Computed values

WO2F2 (Cmcm)
functional: HSE06 hybrid DFT
calculated smallest direct gap: 5.53 eV

Cu2OF2 (Ibam)
functional: harmonic phonons (r²SCAN, with PBEsol's Born charges)
min. optical phonon freq. at Γ (DFT-r2SCAN, neg. if imag.): -31 cm⁻¹
highest Γ-point phonon frequency without LO-TO splitting (r2SCAN): 670 cm⁻¹
softest cell-doubling zone-boundary phonon in r2SCAN (imaginary frequencies given as negative): -49 cm⁻¹
r2SCAN imaginary soft-mode frequency (most negative value, 0 if none): -49 cm⁻¹
phonon cutoff frequency from r2SCAN: 675 cm⁻¹

monoclinic Sr3CdZn5O9 (Cc)
functional: DFT (PBEsol)
calculated VBM–CBM gap: 1.40 eV

rhombohedral P3NS3 (R3)
functional: r²SCAN+rVV10
magnetization M: 0.00 μB/atom

orthorhombic VRu3B8 (Pmm2)
functional: time-dependent LDA
energy of the dominant peak in the electron energy-loss spectrum from time-dependent DFT: 26.2 eV

hexagonal BiBr3 (P63/m)
functional: HSE06+D3
magnetization M: 0.00 μB/atom

orthorhombic Bi2S2AtI (Pmm2)
functional: r²SCAN+rVV10
hole effective mass in the heaviest direction: 2.11 m0
energy separation to the next band at the valence band maximum: 0.45 eV
closest approach in energy of the next band to the lowest conduction band in the vicinity of the CBM: 0.01 eV
closest approach in energy of the top valence band to the next lower band around the VBM: 0.13 eV
average in-plane me*: 0.17 m0

rhombohedral KNiPo2 (R-3m)
functional: r2SCAN meta-GGA
maximum local magnetic moment: 0.91 μB
spontaneous magnetization: 0.00 T
modulus of the electron spin polarization P(EF): 0.0 %
energy of the lowest non-ferromagnetic order relative to the ferromagnetic state: -4 meV per magnetic atom

trigonal K2HfF6 (P-3m1)
functional: r2SCAN meta-GGA
density: 4.38 g/cm³
energy above the lowest-energy combination of other phases: 25 meV per atom
cohesive energy: 5.17 eV atom⁻¹
experiment: K2HfF6 (C2/c): density 4.76 g/cm³

Pb2SnF6 (Aem2)
functional: HSE06 hybrid DFT
calculated smallest direct gap: 4.43 eV
calculated band gap including spin-orbit coupling: 4.16 eV

rhombohedral NaIrS2 (R-3m)
functional: r²SCAN+rVV10
ΔEf: -0.84 eV atom⁻¹

TlBiO2 (C2/c)
functional: r2SCAN meta-GGA
ion-clamped dielectric constant: 5.24
lowest Γ-point optical vibrational wavenumber: 50 cm⁻¹
maximum zone-center phonon frequency with LO-TO splitting: 581 cm⁻¹
mean infrared-active phonon frequency: 127 cm⁻¹

PdAg4Zn4In (P4mm)
functional: r2SCAN meta-GGA
cell volume per atom: 16.0 Å³/atom

Aurivillius-phase SrBi2Ta2O9 (Cmc21)
functional: HSE06 hybrid DFT
calculated smallest direct gap: 3.79 eV
calculated band gap including spin-orbit coupling: 3.77 eV
experiment: band gap 3.94 eV (photoconductivity)

monoclinic NbAs2 (C2/m)
functional: a learned potential, quasi-harmonic to first order, on a structure that the potential relaxed and DFT didn't
mean linear thermal expansivity at 300 K calculated with a machine-learned force field (MLFF): 6.7 10⁻⁶/K
mean αL (ML potential, 300–1000 K): 7.1 10⁻⁶/K
average Grüneisen parameter at 300 K from a machine-learning potential: 1.28
(∂P/∂T)_V at 300 K from a machine-learned interatomic potential: 2.74 MPa/K

trigonal K3PtH6 (P-3m1)
functional: DFT (PBEsol)
ΔEf: -0.36 eV atom⁻¹

orthorhombic BiSBr (Pnma)
functional: rev-vdW-DF2
density: 5.93 g/cm³
energy above the lowest-energy combination of other phases: 34 meV per atom
experiment: density 6.83 g/cm³ (298 K, X-ray)

cubic TiAu2Cd (Fm-3m)
functional: DFT (PBE)
ΔEf: -0.30 eV atom⁻¹

tetragonal Cs2BaSnTe4 (I-42m)
functional: r2SCAN meta-GGA
electronic contribution to the dielectric constant from r2SCAN: 5.64

demicheleite-(I) (BiSI) (Pnma)
functional: r²SCAN, of the electrons alone, at long wavelengths
birefringence Δn: 0.450
real part of the refractive index: 3.037

trigonal Ac3Pt (P-3m1)
functional: DFT (PBEsol)
magnetization M: 0.00 μB/atom

orthorhombic CsRbBr4Cl2 (Pmn21)
functional: G0W0 with spin-orbit coupling
calculated VBM–CBM gap: 4.75 eV

alpha-LiAlH4
functional: r²SCAN+rVV10
density: 0.96 g/cm³
energy above the lowest-energy combination of other phases: 36 meV per atom
cohesive energy: 2.65 eV atom⁻¹
experiment: density 0.917 g/cm³ (monoclinic), cohesive energy 1472.7 kJ/mol (standard enthalpy of atomisation at 298 K)

trigonal TiNbB2F2 (P3m1)
functional: r²SCAN+rVV10
ΔEf: -1.90 eV atom⁻¹